Mn5Fe2Co3 (P4/mmm), +2% equibiaxial strain in (100), other strain components zero by MEAM (force field) → energy relative to the unstrained structure 9.575 meV/atom, half-trace of the in-plane stress tensor (compression negative) 6.299 GPa
AgCu2Al (Pm), uniaxial strain ∥ [010]: +1.2% by EAM (force field) → energy relative to the unstrained structure 0.557 meV/atom, stress along the uniaxial loading direction (positive for tension) 0.992 GPa
Magnéli phase V8O15, uniaxial strain ∥ [010]: +1.5% by SevenNet-l3i5 (machine-learned potential) → energy relative to the unstrained structure 1.315 meV/atom, stress along the uniaxial loading direction (positive for tension) 2.731 GPa
ScGeSbSe4 (R3m), +0.8% equibiaxial strain in (0001) by r²SCAN+rVV10 → energy relative to the unstrained structure 0.982 meV/atom, half-trace of the in-plane stress tensor (compression negative) 0.795 GPa
C10H14O4Pt (P-1), -2.4% equibiaxial strain in (001) by r²SCAN+rVV10 → energy relative to the unstrained structure 1.098 meV/atom, half-trace of the in-plane stress tensor (compression negative) -0.931 GPa
cadmium selenide (P4_2/mnm), +1.5% equibiaxial strain in (100) by DFT (PBEsol) → energy relative to the unstrained structure 1.289 meV/atom, half-trace of the in-plane stress tensor (compression negative) 0.641 GPa
C2H12Ga2N2 (P21/c), +2.25% shear strain between [001] and [010] by r²SCAN+D3(BJ) → energy relative to the unstrained structure 0.170 meV/atom, shearing stress 0.222 GPa
alpha-CF4 (C2/c), +0.5% biaxial strain in the (001) plane by r²SCAN+D3(BJ) → energy relative to the unstrained structure 0.025 meV/atom, half-trace of the in-plane stress tensor (compression negative) 0.079 GPa
TiZrO4 (C2/m), +3% uniaxial strain along [001] by rigid-ion Morse (force field) → energy relative to the unstrained structure 6.471 meV/atom, stress along the uniaxial loading direction (positive for tension) 4.895 GPa
half-Heusler YNiSb, +1.6% equibiaxial strain in (001) by DFT-LDA → energy relative to the unstrained structure 7.564 meV/atom, half-trace of the in-plane stress tensor (compression negative) 3.731 GPa
Al2NP (R3m), +1.6% biaxial strain in the (10-10) plane, other dimensions held by r²SCAN+D3(BJ) → energy relative to the unstrained structure 7.335 meV/atom, half-trace of the in-plane stress tensor (compression negative) 4.924 GPa
MgGa2HfO6 (R3), uniaxial [0001] strain of +3%, laterally clamped by MACE-MPA-0+D3(BJ) (machine-learned potential) → energy relative to the unstrained structure 7.316 meV/atom, stress along the uniaxial loading direction (positive for tension) 7.271 GPa
hafnium nitride (P-62m), +1.5% equibiaxial strain in (0001) by SevenNet-l3i5 (machine-learned potential) → energy relative to the unstrained structure 8.622 meV/atom, half-trace of the in-plane stress tensor (compression negative) 6.993 GPa
Sr3TiFe2O9 (P4/mmm), uniaxial [110] strain of +1.6%, laterally clamped by PET-OMat-S (machine-learned potential) → energy relative to the unstrained structure 2.464 meV/atom, stress along the uniaxial loading direction (positive for tension) 4.000 GPa
zinc indium selenide (R3m), +3% equibiaxial strain in (0001) by vdW-DF2 → energy relative to the unstrained structure 12.17 meV/atom, half-trace of the in-plane stress tensor (compression negative) 2.084 GPa
PtI2Br (C2/c), -2% equibiaxial strain in (001) by DFT (PBEsol) (remark: doubtful: it relaxed to a cell whose proportions differ from the given one's by over 8%) → energy relative to the unstrained structure 2.662 meV/atom, half-trace of the in-plane stress tensor (compression negative) -0.683 GPa